DFT results

r2SCAN+rVV10 predicts that the band of the bend of OH bonded to Si (the higher in wavenumber of 2 such; one mode per cell) at the reacting site after the step O-H* + SiH3(NiPr2) → O-SiH3* + HNiPr2 on α-cristobalite SiO2(101) with 4.9 single silanols per nm² (1.6 nm² cell) (remark: not checked against measurements; the product may have lower forms; less sure, as it couples to atoms that were held) has an infrared band strength per cell for out-of-plane polarisation of 44 km/mol.
DFT (PBEsol) gives the band of the Si-Ge stretch of GeH3 bonded to Si (mixed with the motion of the slab's own bonds; one mode per cell) at the reacting site after the step GeH4(g) → GeH3* + H* (at two neighbouring top atoms (bare Si and bare Si)) on otherwise hydrogen-terminated Si(111) surface (1.2 nm² surface cell) (remark: not checked against measurements; the product may have lower forms; less sure, as it couples to atoms that were held) an infrared band strength per cell for out-of-plane polarisation of 0.1 km/mol.